Formula, System, Theory, Remark, Result
clean Ru(0001), "O atom (in Cl3OW; bonded to W, and to Ru of the surface) of reacted WOCl4 (split into Cl3OW (on Ru) and Cl (on Ru)), areal coverage of 0.99 per square nanometer", r2SCAN on r2SCAN+rVV10 geometries, other products may be lower, Bader charge on O in the ground state -0.90 e; atoms-in-molecules (AIM) charge on O with the core vacancy present and its charge counted -0.64 e; Bader electron gain ΔN of the adsorbate in response to core ionization (overestimates the transferred charge) 0.88
amorphous WO3 with 4.1 OH per nm² (a model of tungsten's native oxide), "trichloro(cyclopentadienyl)hafnium adsorbed, 1.46 nm² cell", HSE06-D3(BJ)//r2SCAN+rVV10, not checked against measurements; one patch of a glass that a learned potential made, "adsorption energy for molecular (undissociated) adsorption, negative if favorable -1.34 eV"
"lanthanum and niobium co-doped ZrO2, monoclinic P21/c polymorph, 12.5% and 12.5% of cation sites respectively", "zero pressure, one Zr24La4Nb4O64 SQS", r2SCAN+rVV10, not checked against measurements, pseudocubic short-axis length 5.169 angstrom; median of the three pseudocubic lattice parameters 5.287 angstrom; longest pseudocubic lattice parameter 5.301 angstrom
"Ruddlesden-Popper-type Sr3Ti2O7 in which Ti is partly replaced by Al and Nb (1 and 1, respectively, per 2 formula units)", "lowest arrangement found, stress-free, space group Amm2", r2SCAN+rVV10, not checked against measurements, mean Sr–X distance (X = bonded atom) 2.689 angstrom; shortest Sr bond length 2.457 angstrom; ECN of Sr 9.8; largest strontium shift from the ideal position 0.07 angstrom; mean Ti–X distance (X = bonded atom) 1.947 angstrom; shortest Ti bond length 1.908 angstrom
Si-N bond breaking by F⁻(aq) in SiCN modeled as a Si(CH3)(NH2)2-NHSiH3 cluster, "3 additional explicit water molecules, 1 M etchant, associative mechanism", B3LYP-D4/C-PCM, this method missed its lab check; ωB97M-V's Si-N barriers are far below those from measured etch rates, rise in G at 25 °C evaluated between the same two points as the ωB97M-V barrier 101.4 kJ mol⁻¹
"I loss from SiF2I2* to give SiF2I* and I* on Si-terminated C49-TiSi2(021) (a axis shortest, b axis longest)", -, rev-vdW-DF2, not checked against measurements; a pose with a barely broken bond is lower, reaction energy for separately adsorbed reactants and products -1.44 eV
O vacancy with added F near the amorphous SiO2/amorphous InGaZnO4 interface (model 2), 1.7 Å into the a-SiO2 from interface 1, r²SCAN, one site in one model; one charge is only metastable; a nearby site is lower; a lower state of another sort isn't counted; includes a wider rearrangement of the stack; the same calculation in HSE06 missed its lab check, "ε(+1/-1) − E_VBM, a-InGaZnO4 1.85 eV"
bare Pt(111), "inhibitor layer of bis(dimethylamino)dimethylsilane (bound by SiMe2(NMe2)2 → SiC6H17N2* + ½ H2), 1.67 nm² cell", rev-vdW-DF2//r2SCAN+rVV10, r2SCAN+rVV10 missed its lab check on layers' densities and losses; another form might fill its gaps, "saturation density of molecules, until sites are exhausted or further molecules bind over 1.2 eV more weakly than the first 1.2 molecules per nm²"
free pair of neutral selenium and zirconium atoms, "b = 0 trajectory on the lowest electronic state found, as a function of relative translational energy", scalar-relativistic Hartree-Fock, not checked against measurements, distance of closest approach at 1 eV 1.901 angstrom; distance of closest approach at 3 eV 1.827 angstrom; distance of closest approach at 10 eV 1.662 angstrom; distance of closest approach at 30 eV 1.434 angstrom; distance of closest approach at 100 eV 1.138 angstrom; distance of closest approach at 300 eV 0.869 angstrom
midpoint of the γ-line for 1/6[11-2] slip on (111) in a disordered fcc Ag0.917In0.083 solid solution, no solute redistribution, r²SCAN, not checked against measurements, generalized stacking fault energy 90.2 mJ/m²
the gas-phase dissociative ionization e⁻ + SeMeBr → SeMe + Br⁺ + 2 e⁻, -, CCSD(T)//ωB97X-D3(BJ), not checked against measurements, thermochemical threshold E_th(0 K) 13.81 eV
gas-phase reaction Al(CH3)2I → Al(CH3)2 + I, -, a collision-limit estimate on r2SCAN-D4//PBE0-D3(BJ) with Lindemann falloff, not checked against measurements, "log10 of an upper bound on the rate constant in s⁻¹ at 300 °C, in 100 Pa of N2 -15.9"
C6H6/Mo(110), -, detailed balance with unit sticking on RPBE//rev-vdW-DF2, the same calculation in rev-vdW-DF2 missed its lab check on binding energies, base-10 logarithm of the desorption rate constant in s⁻¹ at 200 °C 6.4; base-10 logarithm of the desorption rate constant in s⁻¹ at 300 °C 8.2; base-10 logarithm of the desorption rate constant in s⁻¹ at 400 °C 9.4
(111)-oriented Cu2O with a clean surface, "reaction Cu(OCH3)* + H* (on O) → Cu vacancy holding 1 H + Cu(OCH3)(g) at a top Cu atom (originally bonded to 1 O), in-plane supercell area: 1.24 nm2", rev-vdW-DF2//r2SCAN+rVV10, not checked against measurements; its electronic state is in doubt, E_des of the etch product 3.01 eV
non-crystalline In–Ga–Zn oxide with [In]:[Ga]:[Zn] = 2:1:1, "O atom (bonded to 2 In and 1 Ga at 1.84 to 2.17 Å), melt-quench model no. 7, without defects", r²SCAN, "such values missed their lab check; a learned potential made the glass; the sign means little, as η is near 1", oxygen-17 quadrupolar coupling C_Q -4.65 MHz; EFG asymmetry parameter η 0.93
the reaction TaI5(g) + 13/4 SiH4(g) → TaSi2(s) + 5/4 SiI4(g) + 13/2 H2(g), -, ωB97M-V with measured sublimation enthalpies and rev-vdW-DF2's formation energy of the solid, this method missed its lab check, enthalpy change of the reaction at 298 K -2.52 eV
MoPt2-type WPt2, "r²SCAN geometry, a < b < c setting", r2SCAN + SOC + Boltzmann transport with a constant mean free path, not checked against measurements, "orbital magnetoresistance with the field perpendicular to the current (three-axis average, field × mean free path = 100 T nm) 0.50 %; orbital magnetoresistance with the field perpendicular to the current (three-axis average, field × mean free path = 1000 T nm) 23 %; orbital Δρ/ρ (B ∥ I, three-axis average, Bℓ = 100 T nm) 0.28 %; orbital Δρ/ρ (B ∥ I, three-axis average, Bℓ = 1000 T nm) 12 %"
amorphous Si2N2O, "reaction Si-O + HCl → Si-Cl + H-O of one molecule with one Si-O bond, at one 1.63 Å bond picked for a low transition state and for a low product, with the attacked Si bonded to 3 O and 1 N, and the leaving O to 2 Si at an angle of 120° to the bond", PBE0-D3(BJ) on r2SCAN+rVV10 geometries, not checked against measurements; a learned potential made the glass, initial-state energy (molecule next to the bond) referenced to the free gas and the bare glass -0.08 eV
ZrCl adsorbed on Si-terminated ZrSi2(021) (axes c < a < b), -, optB88-vdW//rev-vdW-DF2, the same calculation in rev-vdW-DF2 missed its lab check, "formation energy relative to Zr(s), HCl(g) and H2(g) -2.78 eV"
"the aqueous oxidation of the Si-H bond of Si(OH)-H on an edge of a ten-atom cage cut from silicon and capped with H, as on a (100) face (a cluster model of silicon) by H2O2", "3 further explicit waters, etchant at 1 mol/L, multistep oxidation", PBE0-D3(BJ)/SMD//B3LYP-D4, this method missed its lab check, "activation free energy at 25 °C (largest rise from the reactants or any earlier minimum) 102.6 kJ mol⁻¹; log10 k (Eyring, per bond, k in s⁻¹, 25 °C, 1 M etchant) -5.2"
"antimony-doped HfO2 in the polar Pca2_1 phase, Sb on 18.8% of cation sites with compensating V_O on 4.69% of O sites", "cell relaxed to zero stress, single Hf26Sb6O61 SQS, lowest-energy polarization inversion path found with no imposed uniformity, 32 f.u.", HSE06 on r2SCAN+rVV10 geometries, not checked against measurements, polarisation switching barrier 42.8 meV per formula unit
non-crystalline In–Ga–Zn oxide with [In]:[Ga]:[Zn] = 5:1:6, "O atom (bonded to 2 In, 1 Ga and 1 Zn; 2.82 Å from the defect) at an O vacancy holding two H (charge 0; as two H on metals; the missing O was bonded to 1 In and 3 Zn; nearest metals Zn at 1.9 Å, Zn at 1.9 Å, In at 2.1 Å, Zn at 2.2 Å and In at 3.6 Å)", r²SCAN, "such values missed their lab check; a learned potential made the glass; the sign means little, as η is near 1", oxygen-17 quadrupolar coupling C_Q 1.90 MHz; EFG asymmetry parameter η 0.97
O-bound (ethylcyclopentadienyl)ruthenium fragment from the reaction of (EtCp)2Ru with surface O-H (byproduct EtCpH) on amorphous Al2O3 having 7.2 OH per nm², "H2 adsorbed, A = 1.11 nm², P = 10 Pa", transition-state theory on ωB97M-V//r2SCAN+rVV10, not checked against measurements; one patch of a glass that a learned potential made; the adsorbed molecule has a nearly broken bond; the slab has a lower form, "log10 of the equilibrium fractional coverage by the intact molecule at 250 °C, ignoring reactions -9.4"
reaction Al(CH3)3* → Al(CH3)2* + CH3* on Al/Ni-terminated NiAl(110) precovered with 1.8 (Cp) per nm², periodic surface cell of 1.64 square nanometres, harmonic transition-state theory on rev-vdW-DF2, "this method missed its lab check on clean surfaces' barriers; may be too fast, as any rise to the separated fragments isn't counted", log10(k_f/s⁻¹) at 200 °C 10.1; log10(k_f/s⁻¹) at 300 °C 10.5; log10(k_f/s⁻¹) at 400 °C 10.7; log10 of the unblocked reaction probability per gas-surface encounter at 300 °C (no blocking by the layer) -0.1